First-principles data

DFT-HSE06 gives neutral interstitial Cs in Cs2SnCl6 (space group P-3m1) (cell size N_atoms = 27) a displacement d_max of the most displaced host atom of 2.454 Å.
DFT-r2SCAN predicts that neutral interstitial Ar in Ba4ZnAl (space group P4/mmm) (cell size N_atoms = 24) has a displacement d_max of the most displaced host atom of 0.520 Å.
DFT-PBEsol predicts that a neutral O interstitial in CaAu2 (space group Imma) (24-atom cell) has a displacement d_max of the most displaced host atom of 1.177 Å.
DFT-r2SCAN gives a neutral C interstitial in Zr3B4 (space group Immm) (35-atom cell) a displacement d_max of the most displaced host atom of 0.312 Å.
DFT-r2SCAN predicts that neutral interstitial Bi in La5As4Bi (space group I4/mmm) (cell size N_atoms = 30) has a displacement d_max of the most displaced host atom of 2.448 Å.
DFT-r2SCAN gives neutral interstitial H in Cs3Ag3P2 (space group R-3m) (cell size N_atoms = 32) a displacement d_max of the most displaced host atom of 0.402 Å.
DFT-r2SCAN predicts that neutral interstitial Y in Y2Au3AgGa4 (space group P-4m2) (cell size N_atoms = 30) has a displacement d_max of the most displaced host atom of 2.426 Å.
DFT-r2SCAN predicts that neutral interstitial Hg in BaHgSnS4 (space group Ama2) (cell size N_atoms = 28) (remark: doubtful: the cells may differ in a second way, such as a distortion that only some of them made, so their differences needn't come from the stated change) has a displacement d_max of the most displaced host atom of 0.646 Å.
DFT-r2SCAN gives neutral interstitial Sn in Nb4AgSnC2 (space group P-6m2) (cell size N_atoms = 32) a displacement d_max of the most displaced host atom of 0.928 Å.
DFT-r2SCAN predicts that neutral interstitial H in Na2NiPbO4 (space group P2/m) (cell size N_atoms = 32) has a displacement d_max of the most displaced host atom of 0.326 Å.
DFT-r2SCAN predicts that neutral interstitial O in BaAg2F8 (space group I422) (cell size N_atoms = 33) has a displacement d_max of the most displaced host atom of 1.396 Å.
DFT-r2SCAN gives neutral interstitial P in In5AlP6 (space group C2) (cell size N_atoms = 36) a displacement d_max of the most displaced host atom of 1.328 Å.
DFT-HSE06 gives neutral interstitial S in Cd2Zn2S3Se (space group Fmm2) (cell size N_atoms = 32) a displacement d_max of the most displaced host atom of 1.099 Å.
DFT-r2SCAN predicts that neutral interstitial N in hollandite KCr4O8 (cell size N_atoms = 26) has a displacement d_max of the most displaced host atom of 1.071 Å.
DFT-r2SCAN predicts that a neutral vacancy on the Ga sublattice (site 3 of 3) in Ga3BN2As2 (space group Cm) (cell size N_atoms = 32) has a displacement d_max of the most displaced host atom of 0.473 Å.
DFT-r2SCAN predicts that neutral antisite Pt on the Nb sublattice (site 2 of 6) in Nb14PtSn (space group Cmmm) (cell size N_atoms = 32) has a displacement d_max of the most displaced host atom of 0.046 Å.